DFT results

At the PBE level, a v_O (q = 0) center (site 1 of 3) in CaV2O6 [C2/m] (27-atom supercell) shows a theoretical widest band gap in the vicinity of the Fermi level of 1.975 eV and a theoretical ε(lowest unoccupied) − ε(highest occupied) of 0.078 eV.
According to PBE, a neutral Ge vacancy in CaRu2Ge2 [I4/mmm] (25-atom cell, from the pure elements) has an energy of formation of 3.65 eV.
According to PBE, an alpha-LiGaO2(11-20) slab (t_film = 4.4 Å) (remark: doubtful: it includes the strain energy of another functional's geometry) has a surface energy σ of 1.52 J m-2.
At the PBEsol0 level, an In3Ga3Sb2As4(010) slab [Cm] (t_film = 12.8 Å) shows an electron affinity (EA) of 3.61 eV.
According to PBE, the (110) surface of ScHfCu2 [P4/mmm] (6.8 Å film) has an E_vac − EF of 3.72 eV.
According to r2SCAN, Ge2Si [P-1] has a theoretical widest band gap in the vicinity of the Fermi level of 0.628 eV and a theoretical ε(lowest unoccupied) − ε(highest occupied) of 0.628 eV.
According to PBE, HfZr2Nb3N6 [Pm] has a DOS within ~0.4 eV of EF of 0.323 states/eV per atom.
According to r2SCAN, a B20 FeSi(001) slab (t_film = 6.6 Å) has an average distance from each atom to its closest neighbor of 2.305 Å, a z_max − z_min of the slab's atomic positions of 5.413 Å and a shortest interatomic distance of 2.270 Å.
At the PBE level, HfTiN2 [P4/mmm] shows a mean atomic volume of 10.8 Å^3/atom.
At the PBEsol level, a Co6Pd(100) slab [C2/m] (t_film = 3.9 Å) shows an E_vac − EF of 4.56 eV.
At the PBEsol level, InGa3AlBP6 [P1] shows a hole conductivity effective mass (directional harmonic mean) of 0.254 m_e, a G_VRH of 54.03 GPa, a polycrystalline Young's modulus (Hill) of 135.0 GPa, a max. Γ phonon freq. (computed cell) of 633.2 1/cm, a ΔH_mix relative to InGa3Al2P6 (C2) and InGa3B2P6 (C2) of 12.21 meV atom⁻¹ and a Poisson's ratio (Hill) of 0.250.
According to PBEsol, a Cu(001) slab [Fm-3m] (t_film = 3.6 Å) has a surface energy σ of 1.78 J m-2. Experiment gives Cu (Fm-3m) a mean surface energy of 1.72 J/m² (polycrystal).
According to MACE-MPA-0 (machine-learned potential), a PtPb4(001) slab [Ccce] (t_film = 6.7 Å) has a surface energy σ of 0.43 J m-2.
At the PBE level, a V_N (q = 0) center (next to 6 Hf) in Hf3Zr2N5 [R-3m] (30-atom supercell) shows an average nearest-neighbor outward relaxation at the defect site of 0.044 Å and a greatest distance moved by any host atom of 0.057 Å.
At the PBE+D3(BJ) level, a two-dimensional crystal of NaTiWO4 [P3m1] (2-layer) shows a cleavage energy of 0.68 J m-2.
At the PBEsol level, a Si5C3Ge2(100) slab [C2] (t_film = 7.6 Å) shows an electron affinity (EA) of 4.34 eV.
At the WC level, a neutral La vacancy in tetragonal LaC2 [I4/mmm] (24-atom cell) shows a DOS within ~0.4 eV of EF of 0.267 states/eV per atom.
According to PBEsol, a WMoSi4(010) slab [Cmmm] (t_film = 7.8 Å) has an average distance from each atom to its closest neighbor of 2.528 Å, a z_max − z_min of the slab's atomic positions of 6.318 Å and a shortest interatomic distance of 2.512 Å.
According to LDA, a C_N center in a sheet of ZrNBr (sublattice concentration 1/8) has a substitution energy of 4.75 eV.
According to PBE, a V_Ge (q = 0) center (site 1 of 4) in SnSi4CGe4 [Cm] (30-atom supercell) has an average nearest-neighbor outward relaxation at the defect site of -0.390 Å and a greatest distance moved by any host atom of 0.635 Å.
At the PBEsol level, the (010) surface of CrFeAs2 [Pmc21] (18.1 Å film) shows a theoretical band gap of 0.00 eV.
According to PBEsol, a MnNi2Al(110) slab [Fm-3m] (t_film = 4.0 Å) has a net magnetization of 1.10 μ_B/atom.
According to rev-vdW-DF2, alpha-BeCl2 [Ibam] has a theoretical band gap of 6.34 eV.
At the rVV10 level, a sheet of alpha-SnS [Pnma] (1 layer) shows an average distance from each atom to its closest neighbor of 2.617 Å, a height difference Δz between the highest and lowest atoms of 2.913 Å, a cell length a of 4.106 Å and a b-axis length of 4.301 Å.